r2SCAN molecular dynamics run on Si0.5Ge0.5(100)-(2×1), with one H on each dimer atom, then modified (added HCl: 0.8 per nm²), recoil ejection of SiH2 from the surface, kick along the outward normal to the group SiH2 as a whole, which has 2 Si-Si bonds to the surface and whose Si lies 1.84 Å below the highest atom, 1.22 nm² cell at 0 K, one trajectory after a recoil of 6.202 eV finished: Ek of SiH2 normal to the surface (t = 153.81 fs) = 0.22 eV, Ek of SiH2 normal to the surface (t = 197.81 fs) = 0.21 eV